First-principles data

## PtScAs (F-43m), (100) face
r²SCAN results
specific surface energy: 1.33 J m⁻²

## Ti2V (P-3m1), (20-21) surface
r2SCAN+D4 results
specific surface energy: 2.00 J m⁻²

## orthorhombic SRO, (121) face
r²SCAN results
specific surface energy: 1.39 J m⁻²

## Tc2Nb (I4/mmm), (213) face
r²SCAN results
specific surface energy: 2.77 J m⁻²

## rock-salt lead polonide, (210) face
r2SCAN+rVV10 results
specific surface energy: 0.39 J m⁻²

## Cr2Se2S (Pna21), (013) face
r2SCAN+rVV10 results
remark: may be polar
specific surface energy: 0.84 J m⁻²

## AgHg2AlSe4 (I-42m), (101) surface
r2SCAN+rVV10 results
remark: perhaps lowered by a distortion
specific surface energy: 0.35 J m⁻²

## cubic ruthenium diselenide, (100) face
r2SCAN+rVV10 results
specific surface energy: 1.32 J m⁻²